Simulation summary

trigonal Ag2 Li1 Lu1 P2 (P$\bar{3}$m1) / HSE06 / calculated E$_{gap}$: 0.7 eV
rhombohedral B2 V1 (R$\bar{3}$m), in the WB$_2$ lattice / WC / calculated E$_{gap}$: 0.0 eV; vs observed: unstrained B2 V1 (P6/mmm): band gap = 0 eV (a metal, no gap)
V4In3 (P6/mmm) / optB88-vdW (remark: not the ground state; doubtful) / V/N: 18 Å³/atom
Zr2TiZn (P4/mmm) / MS1 / ΔH$_f$: -0.1 eV atom⁻¹
MgLa2HfO6 (R-3), on the lattice of MgLa2GeO6 / LDA (VWN) / calculated minimum direct energy gap: 4.499 eV
tetragonal Mo1 Pd1 Ta4 (P4/mmm) / PBEsol (remark: without LO-TO splitting) / top zone-centre optical mode: 219 cm^-1
CdZrF6 (Fm-3m) / r2SCAN / density ρ: 3.480 g cm⁻³ / nearest-neighbor distance averaged over all atoms: 2.039 Å / unit-cell parameter a: 8.464 Å / average distance from the Zr site to its 6 nearest neighbors: 2.013 Å
hexagonal As1 Be1 Cs1 (P$\bar{6}$m2) / HLE16 (remark: doubtful) / hole eff. mass (directional harmonic avg.): 0.419 mₑ
tetragonal Ag1 Ba2 Sr1 (P4/mmm) / optB88-vdW (remark: doubtful: it includes the strain energy of another functional's geometry) / ΔH$_f$: -0.1 eV atom⁻¹
NiAs-type PtSn, (11$\bar{2}$0) biaxial strain, ε = +1.6% / revTPSS / calculated E$_{gap}$: 0.0 eV; vs observed: unstrained PtSn (B8_1, P63/mmc): band gap = 0 eV (a metal, no gap)
CdI2-type HfTe$_2$, at a pressure of 0.5 GPa / LDA (remark: without LO-TO splitting) / top zone-centre optical mode: 188 cm^-1
trigonal ordered Zr$_{1.5}$Ti$_{0.5}$InC (P3m1) / LDA / density of states N(E) averaged over approximately E$_F$ ± 0.2 eV: 0.300 states/eV per atom